DFT results

Compound  Space group  Functional  Result
orthorhombic CaIn$_{2}$S$_{4}$  #74  DFT-r2SCAN  bulk over shear modulus 2.91; longitudinal sound speed 5.03 km/s; transverse sound speed 2.44 km/s; mean sound speed 2.74 km/s; Debye temperature 282 K; minimum lattice thermal conductivity 0.66 W/(m K)
orthorhombic YPd$_{2}$  #63  DFT-r2SCAN  states at the Fermi level per eV per atom of its element (Y 4d) 0.53; states at the Fermi level per eV per atom of its element (Pd 4d) 0.11
monoclinic Na$_{2}$CdGeSe$_{4}$  #5  r2SCAN+rVV10 shifted to the HSE06 gap  theoretical onset above band gap 0.14 eV; onset of direct absorption at 10 per μm 3.10 eV; direct absorption at 589 nm 0.00 per μm; efficiency of an ideal solar cell 0.5 μm thick by direct absorption 10.9 %
orthorhombic TaGa$_{3}$  #44  DFT-r2SCAN  states at Fermi level with spin-orbit coupling 0.41 per eV per atom
cubic Cs$_{3}$Ca$_{4}$F$_{12}$  #229  DFT-r2SCAN  nearest neighbours (Ca–F) 2.26 Å; nearest neighbours (Cs–F) 3.09 Å
GdZnPO  R-3m  DFT-HSE06  theoretical least direct gap 2.07 eV
monoclinic Y$_{4}$CoAg  #15  DFT-r2SCAN  energy of formation -0.12 eV/atom
LaPuN3  P-1  DFT-r2SCAN  effective density of valence states at 300 K 9.1e+19 per cm³; distance to the next valence band of its spin 0.21 eV; distance to the valence top of the other spin 0.36 eV
monoclinic BaZrS$_{3}$  #9  r2SCAN+rVV10  volume 25.5 Å³/atom
ZrTiGe  P4/nmm  DFT-r2SCAN  energy of formation -0.83 eV/atom
hexagonal YScPt  #189  DFT-r2SCAN  nearest neighbours (Sc–Pt) 2.67 Å; nearest neighbours (Y–Pt) 2.91 Å
tetragonal GdYO$_{2}$Cl$_{2}$  #99  DFT-r2SCAN  distance to the next valence band of its spin 0.00 eV